PdCu2 in I4/mmm, (001) surface, 13.4 Å film | TM | electronic DOS in a window of about ±0.2 eV centered on the Fermi energy 0.325 states/eV per atom